DFT results

Task: estimate the DFT-PBEsol result for IrPdCuAl [F-43m].
Answer: elastic Debye temperature 360.0 K

Task: estimate the PET-OMAD-S (machine-learned potential) result for TiCuZnSn [Pmmm].
Answer: bulk modulus 110 GPa